{"formula": "hydrogenated amorphous carbon (a-C:H) with 36% H (modelled as C96H54)", "case": "reaction C=C + HF → C(F)-CH of one molecule with one C=C bond, at one 1.37 Å bond picked for a low product, with the attacked C bonded to 1 H and 2 C, and the double bond's other C to 3 C at angles of 108° and 127° to the bond, before the molecule comes", "xc": "r2SCAN+rVV10", "remark": "the glass is a bond-switching model", "net atomic charge on the attacked C (Bader) [e]": -0.10, "Bader charge of the double bond's other C [e]": 0.04}